| Crystal | System | Method | Remark | Result |
|---|---|---|---|---|
| hexagonal C(0001)/hexagonal MoC(11$\bar{2}$0) interface | - | r2SCAN+rVV10 | - | work per unit area to separate the interface into two free surfaces 0.65 J m-2; shortest nearest-neighbour distance across the interface 2.62 angstrom; work function of the film minus that of the substrate 0.05 eV |
| hexagonal MoSe$_2$(0001)/cubic PbSe(111) interface | - | r2SCAN+rVV10 | - | work per unit area to separate the interface into two free surfaces 0.27 J m-2; shortest nearest-neighbour distance across the interface 3.31 angstrom; interface dipole 0.17 eV |
| Sb(0001)/1L-PbI$_2$ contact | - | r2SCAN+rVV10 with HSE06 band edges | this method failed a lab check: a barrier's change between two contacts, against spectra | hole Schottky barrier 2.504 eV |
| NiP$_3$/GaN(000$\bar{1}$) | - | r2SCAN | - | interfacial energy 1.75 J m-2 |
| cubic C(110)/orthorhombic MgTi$_2$O$_5$(001) interface | - | r2SCAN+rVV10 | - | shortest nearest-neighbour distance across the interface 1.41 angstrom |
| germanium impurity on the Si site at an abrupt Si(110)/SiO$_2$ interface | 1.59×10¹⁴ per cm² | r2SCAN | energies inside the oxide are probably several eV too high; an idealized interface; this method failed its lab check | energy with respect to the main interfacial site when replacing Si in the silicon interior 0.05 eV; substitutional impurity energy in the fifth atomic plane of silicon, referenced to the principal interfacial site 0.04 eV; energy at the substitutional site in the third Si atomic layer relative to the main interface site 0.03 eV; energy at the substitutional site in the second Si atomic layer relative to the main interface site 0.00 eV; energy difference ΔE for Si-site substitution in the first Si atomic layer, measured from the main interface site 0.69 eV; E(O site, bulk SiO$_2$) − E(main interface site) 2.83 eV |
| B$_{27}$-TiB(101)/tetragonal Ag$_4$SiO$_4$(101) interface | - | r2SCAN+rVV10 | - | shortest nearest-neighbour distance across the interface 2.01 angstrom; interface dipole -0.81 eV |
| Zn(0001) on C(111) (diamond structure) | - | r2SCAN+rVV10 | this method failed its lab check | reversible work per unit area to separate the interface into two free surfaces 0.61 J m-2; W$_{adh}$ (upper limit 2 × metal surface energy) 0.61 J m-2; Young's contact angle 87 deg |
| tetragonal CuInSe$_2$(103)/tetragonal AgInS$_2$(103) interface, lattice match 3 | - | r2SCAN+rVV10 | - | reversible work per unit area to separate the interface into two free surfaces 1.52 J m-2; smallest atom-to-atom distance between the two slabs 2.28 angstrom; interface dipole -0.63 eV |
| YTe/InAlAs$_2$(001) | - | r2SCAN with HSE06 band edges | this method failed its lab check | electron Schottky barrier 0.26 eV; hole Schottky barrier 1.10 eV |
| monoclinic TaAs$_2$(20$\bar{1}$)/orthorhombic antiperovskite Sr$_3$SiO(100) interface | - | r2SCAN+rVV10 | - | shortest nearest-neighbour distance across the interface 2.48 angstrom; interface dipole 2.95 eV |
| AgMg(110) on B-ended MgB2(0001) (aluminium diboride structure) | - | r2SCAN+rVV10 | - | reversible work per unit area to separate the interface into two free surfaces 3.17 J m-2; W$_{adh}$ (upper limit 2 × metal surface energy) 2.18 J m-2; Young's contact angle 0 deg; equilibrium interfacial distance d$_0$ 1.88 angstrom |